{"formula": "bare Ru(0001)", "case": "RuO4 adsorbed on a full inhibitor layer of 1-octanethiol (bound by OctSH → C8H17S* + ½ H2; 5.7 per nm²), less one molecule per cell,, 1.57 nm² cell", "xc": "optB88-vdW//r²SCAN+rVV10", "remark": "not checked against measurements; its electronic state is in doubt; the reference layer relaxed to a lower form", "energy of molecular adsorption, with negative values meaning bound [eV]": -3.74}
{"formula": "clean TiN(100) surface", "case": "H2 adsorbed on a full inhibitor layer of pivalic acid (bound by tBuCOOH → C5H9O2* + ½ H2; 3.9 per nm²), surface cell area 1.78 nm², p = 10 Pa", "xc": "transition-state theory on optB88-vdW//r²SCAN+rVV10", "remark": "r2SCAN+rVV10 missed its lab check on layers' densities and losses; the reference surface relaxed to a lower form", "base-10 logarithm of the equilibrium fractional coverage of the intact adsorbate at 250 °C, without reactions": -8.1}